r²SCAN gives a (20-1) slab of MgAu4Al (C2/m) (outermost layer a half-occupied layer of Au, subsurface Au and Al) a work function Φ of 4.69 eV.
r2SCAN+rVV10 gives the (101) surface of C9H7NaO7 (P-1) (ending in O over H) a surface relaxation Δz of the outer O atoms (relative to the slab center, outward positive) of -0.17 Å.
HSE06 predicts that Ta_Hf in ferroelectric orthorhombic hafnium dioxide (remark: further charges may be stable) has a donor level (1+/0) above Ev of 4.57 eV, a donor level (1+/0) below Ec of 1.51 eV, an acceptor level (0/1-) above Ev of 5.02 eV, an acceptor level (0/1-) below Ec of 1.06 eV, a transition level (1-/3-) above Ev of 5.30 eV and a transition level (1-/3-) below Ec of 0.79 eV.
HSE06 predicts that Ga_Cd-H_i in cubic cadmium telluride has an E_bind (positive = bound) for p-type limit, EF = Ev of -0.33 eV, an E_bind (positive = bound) for EF = Ev + Eg/2 of -0.05 eV, an E_bind (positive = bound) for n-type limit, EF = Ec of 1.12 eV and an E_bind (positive = bound) for neutral defects of 1.46 eV.
r2SCAN with HSE06 band edges gives O_i in Bi6HfO8(PO4)2 (C2) a double acceptor level (1-/2-) above Ev of 1.62 eV and a double acceptor level (1-/2-) below Ec of 2.50 eV.
r²SCAN predicts that In and Ta on each other's sites in Ba2InTaO6 (Fm-3m) (charge: 0) has a formation energy of a close antisite pair of 1.07 eV.
r²SCAN predicts that the (001) surface of Tm2Al3Si2 (C2/m) (ending in half a plane of Al over Al and Tm) has a direction-averaged surface stress (tensile positive) of 0.6 N/m.
r²SCAN gives a random substitutional alloy of Zr5Ag0.214Al0.786Sb3 (P63/mcm) a mixing enthalpy ΔH_mix of -1.3 meV per atom, an interaction parameter Ω of -0.069 eV per shared site, a net magnetic spin moment μ_spin of 0.00 μB/atom, a density of 7.51 g/cc and an excess volume relative to Vegard's law of 0.0 %.
r²SCAN gives a (001) slab of o-zirconium ruthenium phosphide (outermost layer Ru, subsurface P) a work function Φ of 3.91 eV.
r2SCAN+rVV10 with HSE06 band edges gives V_La in La3SbS6 (Cmc21) (Wyckoff position 8b at (0.19, 0.4, 0.08), most favourable chemical potential limit for the defect) a midgap formation energy of 1.66 eV.
r²SCAN gives antimony dissolved at low concentration in molybdenum digermanide (MoGe2) (Pnma) (remark: it replaces Ge; with a chemical potential of -0.14 eV for the replaced atom) an enthalpy of dissolution of the solute from its elemental form of 0.37 eV.
r2SCAN+rVV10 predicts that a (011) slab of phosphorus heptabromide (PBr7) (Pnma) (outermost layer a half-occupied layer of Br, subsurface Br, Br, 2 Br and Br, from the bulk band edges) has an electron affinity (EA) of 5.31 eV.